First-principles data

At the LAK on r2SCAN geometries level, an O atom (bonded to 1 In and 2 Ga at 1.81 to 2.15 Å) in amorphous InGaZnO4 of low density (4.75 g/cm³) (defect-free, quenched sample 1) (remark: such values missed their lab check; a learned potential made the glass) shows an oxygen-17 quadrupolar coupling C_Q of 4.35 MHz.